First-principles data

TiVS4 (P-3m1), neutral Ti vacancy, under -2.4% of biaxial strain in the (0001) plane, 24-atom cell by PBE+D3(BJ) → mean density of states in a window of roughly ±0.4 eV centred on E_F 0.623 states/eV per atom
Nb₂Co₂SnPb (P4̄m2) by DFT-PBEsol → cell volume per atom 17.4 Å³ per atom
L12 MnNi₃, (111)-oriented surface, thickness t = 6.2 Å by DFT-PBE → work function Φ 4.76 eV
geikielite (MgTiO3) (R-3), (0001) surface, 14.0 Å film by rigid-ion Morse (force field) → surface energy γ 2.23 J/m²